At the r²SCAN+U+rVV10 level, AgBaBr5Cu (space group C2/c) shows an average volume of silver atoms by Bader partitioning of 18.8 Å³, an average volume of barium atoms by Bader partitioning of 28.4 Å³, an average volume of copper atoms by Bader partitioning of 15.4 Å³ and an average volume of bromine atoms by Bader partitioning of 35.3 Å³. According to r²SCAN+rVV10, Pr2Bi (space group I4/mmm) has an average volume of praseodymium atoms by Bader partitioning of 27.2 Å³ and an average volume of bismuth atoms by Bader partitioning of 43.3 Å³. At the r²SCAN level, Ga4InSc5 (space group P4/mmm) shows an average volume of scandium atoms by Bader partitioning of 12.6 Å³, an average volume of indium atoms by Bader partitioning of 29.8 Å³ and an average volume of gallium atoms by Bader partitioning of 25.3 Å³. According to r²SCAN+rVV10, Bi2PdSb2Sr4 (space group C2/m) has an average volume of strontium atoms by Bader partitioning of 21.2 Å³, an average volume of palladium atoms by Bader partitioning of 30.1 Å³, an average volume of bismuth atoms by Bader partitioning of 44.1 Å³ and an average volume of antimony atoms by Bader partitioning of 45.9 Å³. At the r²SCAN level, Al4CN3V8 (space group P-3m1) shows an average volume of vanadium atoms by Bader partitioning of 10.5 Å³, an average volume of aluminum atoms by Bader partitioning of 15.9 Å³, an average volume of carbon atoms by Bader partitioning of 10.1 Å³ and an average volume of nitrogen atoms by Bader partitioning of 9.5 Å³. According to r²SCAN, AlAuNiTi (space group F-43m) has an average volume of titanium atoms by Bader partitioning of 9.8 Å³, an average volume of nickel atoms by Bader partitioning of 16.1 Å³, an average volume of gold atoms by Bader partitioning of 24.6 Å³ and an average volume of aluminum atoms by Bader partitioning of 7.8 Å³. At the r²SCAN level, Ag2Mn3S6 (space group C2/m) shows an average volume of silver atoms by Bader partitioning of 18.7 Å³, an average volume of manganese atoms by Bader partitioning of 9.9 Å³ and an average volume of sulfur atoms by Bader partitioning of 23.2 Å³. According to r²SCAN, In2Ga3 (space group R-3m) has an average volume of indium atoms by Bader partitioning of 24.8 Å³ and an average volume of gallium atoms by Bader partitioning of 19.4 Å³.